{"formula": "tetragonal Rh5NiMg2B2", "sg": "P4/mbm", "xc": "r2SCAN meta-GGA", "electrons per atom (filled shells, Ni 3d)": 8.6, "band centre from the Fermi level (filled shells, Ni 3d) [eV]": -2.03, "electrons per atom (filled shells, Rh 4d)": 8.4, "band centre from the Fermi level (filled shells, Rh 4d) [eV]": -2.81, "electrons per atom (filled shells, B 2p)": 2.5, "band centre from the Fermi level (filled shells, B 2p) [eV]": -4.61}
{"formula": "monoclinic Al2MnCa2Si3O13", "sg": "P2_1/m", "xc": "r²SCAN+U", "electrons per atom (filled shells, O 2p)": 5.2, "band centre from the valence band top (filled shells, O 2p) [eV]": -3.80}
{"formula": "monoclinic SrSbF", "sg": "P2_1/m", "xc": "r²SCAN+rVV10", "electrons per atom (filled shells, Sb 5s)": 1.8, "band centre from the Fermi level (filled shells, Sb 5s) [eV]": -9.42, "electrons per atom (filled shells, Sb 5p)": 3.8, "band centre from the Fermi level (filled shells, Sb 5p) [eV]": -2.82, "electrons per atom (filled shells, F 2p)": 5.8, "band centre from the Fermi level (filled shells, F 2p) [eV]": -7.44}
{"formula": "monoclinic Mo2Ca2Si2C", "sg": "C2/m", "xc": "r2SCAN meta-GGA", "electrons per atom (filled shells, Mo 4d)": 5.3, "band centre from the Fermi level (filled shells, Mo 4d) [eV]": -2.44, "electrons per atom (filled shells, Si 3p)": 3.3, "band centre from the Fermi level (filled shells, Si 3p) [eV]": -2.58, "electrons per atom (filled shells, C 2p)": 3.4, "band centre from the Fermi level (filled shells, C 2p) [eV]": -2.89}